Simulation summary

NaCl-type ZnO with 1 Be substituted for Zn per 16 formula units, stress-free, space group R3m, pseudocubic axes a ≤ b ≤ c, single domain at 0 K and fixed strain by r2SCAN+rVV10 with PBEsol's Born charges and ε∞ (remark: this method missed its lab check) => mean static relative permittivity 21.9, ε_a(0) 21.9, static dielectric constant along b 21.9, static k value in the c direction 21.9
scandium-doped tetragonal Hf0.25Zr0.75O2 (space group P42/nmc) with Sc on 12.5% of its cation sites and compensating vacancies on 3.12% of its O sites, stress-free, one quasi-random Zr21Hf7Sc4O62 cell by r2SCAN+rVV10 (remark: this method missed its lab check) => mean static dielectric constant at fixed strain 38.9, lowest principal static κ at fixed strain 21.4, intermediate principal clamped static permittivity ε^S 43.4, largest principal static relative permittivity ε^S 51.8
perovskite BaTiO3:(La,K) with 1 La and 1 K on the Ba sublattice, 8 formula units, lowest arrangement found, stress-free, space group Cm, pseudocubic axes a ≤ b ≤ c, single domain at 0 K and fixed strain by r2SCAN+rVV10 with PBEsol's Born charges and ε∞ (remark: this method missed its lab check; functionals disagree over twofold along one direction; the cell is polar, so this may be a frozen ferroelectric's response) => mean static relative permittivity 75.6, ε_a(0) 79.7, static dielectric constant along b 79.7, static k value in the c direction 67.3
tetragonal (P42/nmc) Hf0.5Zr0.5O2 with S on 1.56% of the anion sites, stress-free, one quasi-random Hf16Zr16O63S cell by DFT (LDA) (remark: the same calculation in r2SCAN+rVV10 missed its lab check; linear only in small fields; functionals disagree widely) => mean static dielectric constant at fixed strain 72.1, lowest principal static κ at fixed strain 19.6, intermediate principal clamped static permittivity ε^S 62.7, largest principal static relative permittivity ε^S 134.0
a (111) superlattice of perovskite BaTiO3 and CaTiO3, 3 and 1 cation planes in turn, stress-free, space group P1, pseudocubic axes a ≤ b ≤ c, single domain at 0 K and fixed strain by DFT-PBEsol (remark: the same calculation in r2SCAN+rVV10 missed its lab check; the cell is polar, so this may be a frozen ferroelectric's response) => mean static relative permittivity 145, static permittivity ε_⊥ perpendicular to the layers 136, ε_a(0) 263, static dielectric constant along b 144, static k value in the c direction 26.5
N/H anion-site codoped P21/c monoclinic HfO2 at 3.12% and 3.12% of anion sites respectively, stress-free, Hf32O60N2H2 cell by DFT (r2SCAN) => mean static dielectric constant at fixed strain 17.5, lowest principal static κ at fixed strain 14.9, intermediate principal clamped static permittivity ε^S 18.4, largest principal static relative permittivity ε^S 19.1
perovskite (CaTiO3)_8 containing 4 Ca-site Nd and 4 Ti-site Al, one quasi-random cell, stress-free, space group P1, pseudocubic axes a ≤ b ≤ c, single domain at 0 K and fixed strain by DFT (LDA) (remark: the same calculation in r2SCAN+rVV10 missed its lab check; the perovskite cell's tilts and polarity may come from its cation order; the cell is polar, so this may be a frozen ferroelectric's response; r2SCAN+rVV10 overestimates undoped CaTiO3's permittivity) => mean static relative permittivity 35.8, ε_a(0) 37.6, static dielectric constant along b 32.0, static k value in the c direction 37.7
NaCl-type CaO with 4 Zn substituted for Ca per 16 formula units, one quasi-random cell, stress-free, space group P1, pseudocubic axes a ≤ b ≤ c, single domain at 0 K and fixed strain by DFT-PBEsol (remark: the same calculation in r2SCAN+rVV10 missed its lab check; functionals give different space groups) => mean static relative permittivity 26.0, ε_a(0) 25.4, static dielectric constant along b 30.5, static k value in the c direction 22.3
(Al, W)-codoped t-HfO2 (P42/nmc) with dopants on 6.25% and 3.12% of cation sites, respectively, stress-free, one quasi-random Hf29Al2WO64 cell by DFT-PBEsol (remark: the same calculation in r2SCAN+rVV10 missed its lab check; the tetragonal cell is distorted, and is tetragonal only on average) => mean static dielectric constant at fixed strain 26.8, lowest principal static κ at fixed strain 17.5, intermediate principal clamped static permittivity ε^S 28.9, largest principal static relative permittivity ε^S 34.0
polar orthorhombic ZrO2 (space group 29) with cation-site Ho at 6.25% and compensating O vacancies on 1.56% of the O sublattice, stress-free, one quasi-random Zr30Ho2O63 cell by r2SCAN+rVV10 => mean static dielectric constant at fixed strain 25.3, static relative permittivity ε_r along the long axis a at constant strain 21.2, strain-clamped static dielectric constant ε_bb 26.4, ε_c at fixed strain (static, polar axis) 28.2
NaCl-type SrO with 8 Ba substituted for Sr per 16 formula units, one quasi-random cell, stress-free, space group P1, pseudocubic axes a ≤ b ≤ c, single domain at 0 K and fixed strain by DFT-PBEsol (remark: the same calculation in r2SCAN+rVV10 missed its lab check) => mean static relative permittivity 61.6, ε_a(0) 76.8, static dielectric constant along b 53.4, static k value in the c direction 54.6
monoclinic ZrO2 (P21/c) alloyed with Si and Sn at 3.12% and 3.12% of the metal sites, respectively, stress-free, one quasi-random Zr30SiSnO64 cell by DFT (r2SCAN) => mean static dielectric constant at fixed strain 19.5, lowest principal static κ at fixed strain 16.3, intermediate principal clamped static permittivity ε^S 20.0, largest principal static relative permittivity ε^S 22.1
Sc/Cl co-substituted polar orthorhombic ZrO2, Sc at 6.25% of the cation sublattice and Cl at 3.12% of the anion sublattice, stress-free, one quasi-random Zr30Sc2O62Cl2 cell by hybrid DFT (HSE06) => mean static dielectric constant at fixed strain 26.0, static relative permittivity ε_r along the long axis a at constant strain 21.9, strain-clamped static dielectric constant ε_bb 27.2, ε_c at fixed strain (static, polar axis) 28.8
perovskite BaTiO3 with 2 La for Ba and 2 Sc for Ti in 8 formula units, one quasi-random cell, stress-free, space group Cm, pseudocubic axes a ≤ b ≤ c, single domain at 0 K and fixed strain by r2SCAN+rVV10 with PBEsol's Born charges and ε∞ (remark: this method missed its lab check; the cell is polar, so this may be a frozen ferroelectric's response) => mean static relative permittivity 54.3, ε_a(0) 49.9, static dielectric constant along b 49.9, static k value in the c direction 63.1
8-formula-unit perovskite BaZrO3 cell containing 2 Ga in place of Zr and 1 vacant O site, lowest arrangement found, stress-free, space group Amm2, pseudocubic axes a ≤ b ≤ c, single domain at 0 K and fixed strain by DFT-PBEsol (remark: the same calculation in r2SCAN+rVV10 missed its lab check) => mean static relative permittivity 42.6, ε_a(0) 38.3, static dielectric constant along b 38.3, static k value in the c direction 51.2
(Mg, Mo)-codoped t-HfO2 (P42/nmc) with dopants on 3.12% and 3.12% of cation sites, respectively, stress-free, one quasi-random Hf30MgMoO64 cell by DFT-PBEsol (remark: the same calculation in r2SCAN+rVV10 missed its lab check; the tetragonal cell is distorted, and is tetragonal only on average; the cell is held, and may deform if free) => mean static dielectric constant at fixed strain 50.8, lowest principal static κ at fixed strain 20.1, intermediate principal clamped static permittivity ε^S 58.5, largest principal static relative permittivity ε^S 73.8
(Si, Ce)-codoped t-ZrO2 (P42/nmc) with dopants on 3.12% and 3.12% of cation sites, respectively, stress-free, one quasi-random Zr30SiCeO64 cell by r2SCAN+rVV10 (remark: this method missed its lab check) => mean static dielectric constant at fixed strain 41.3, lowest principal static κ at fixed strain 20.8, intermediate principal clamped static permittivity ε^S 51.1, largest principal static relative permittivity ε^S 51.9
perovskite (CaTiO3)_8 containing 4 Ca-site Bi and 4 Ti-site Sc, one quasi-random cell, stress-free, space group Cc, pseudocubic axes a ≤ b ≤ c, single domain at 0 K and fixed strain by DFT-PBEsol (remark: the same calculation in r2SCAN+rVV10 missed its lab check; the perovskite cell's tilts and polarity may come from its cation order; the cell is polar, so this may be a frozen ferroelectric's response; r2SCAN+rVV10 overestimates undoped CaTiO3's permittivity) => mean static relative permittivity 44.4, ε_a(0) 41.9, static dielectric constant along b 41.9, static k value in the c direction 49.4
polar orthorhombic Hf0.75Zr0.25O2 (space group 29) with cation-site Al at 6.25% and compensating O vacancies on 1.56% of the O sublattice, stress-free, one quasi-random Hf23Zr7Al2O63 cell by DFT (r2SCAN) => mean static dielectric constant at fixed strain 24.1, static relative permittivity ε_r along the long axis a at constant strain 19.8, strain-clamped static dielectric constant ε_bb 25.2, ε_c at fixed strain (static, polar axis) 27.3
tetragonal (P42/nmc) HfO2 with Y on 3.12% of the cation sites and P on 3.12% of the cation sites, stress-free, one quasi-random Hf30YPO64 cell by DFT-PBEsol (remark: the same calculation in r2SCAN+rVV10 missed its lab check; the tetragonal cell is distorted, and is tetragonal only on average; the cell is held, and may deform if free) => mean static dielectric constant at fixed strain 42.5, lowest principal static κ at fixed strain 24.0, intermediate principal clamped static permittivity ε^S 49.7, largest principal static relative permittivity ε^S 53.7
Ruddlesden-Popper-type Sr5Ti4O13 with lead substituting for 1 of the strontium atoms in 2 formula units, stress-free, space group P1, the ideal Ruddlesden-Popper cell's axes a ≤ b, single domain at 0 K and fixed strain by r2SCAN+rVV10 with PBEsol's Born charges and ε∞ (remark: this method missed its lab check; a very soft mode makes the permittivity uncertain along one axis; functionals disagree over twofold along one direction; the cell is polar, so this may be a frozen ferroelectric's response) => mean static relative permittivity 351, ε_a(0) 560, static dielectric constant along b 419, static k value in the c direction 75.1
ferroelectric orthorhombic Hf0.5Zr0.5O2 (space group Pca21) with 1.56% of the anion sites occupied by Se, stress-free, one quasi-random Hf16Zr16O63Se cell by hybrid DFT (HSE06) => mean static dielectric constant at fixed strain 23.5, static relative permittivity ε_r along the long axis a at constant strain 20.8, strain-clamped static dielectric constant ε_bb 25.1, ε_c at fixed strain (static, polar axis) 24.5
N-doped tetragonal (P42/nmc) Hf0.5Zr0.5O2 with N on 3.12% of anion sites and charge-compensating O vacancies on 1.56% of O sites, clamped to the polar phase's (111) plane at +2% biaxial strain, in its own lowest orientation, one quasi-random Hf16Zr16O61N2 cell by DFT-PBEsol (remark: the same calculation in r2SCAN+rVV10 missed its lab check; the tetragonal cell is distorted, and is tetragonal only on average; linear only in small fields) => mean static dielectric constant at fixed strain 31.6, static κ normal to the film at fixed strain, fourfold axis about 55° off the film normal 27.0, lowest principal static κ at fixed strain 21.6, intermediate principal clamped static permittivity ε^S 32.2, largest principal static relative permittivity ε^S 41.0
(Sc, Mo)-codoped t-HfO2 (P42/nmc) with dopants on 6.25% and 3.12% of cation sites, respectively, stress-free, one quasi-random Hf29Sc2MoO64 cell by hybrid DFT (HSE06) (remark: the same calculation in r2SCAN+rVV10 missed its lab check; the tetragonal cell is distorted, and is tetragonal only on average) => mean static dielectric constant at fixed strain 41.4, lowest principal static κ at fixed strain 19.2, intermediate principal clamped static permittivity ε^S 50.4, largest principal static relative permittivity ε^S 54.7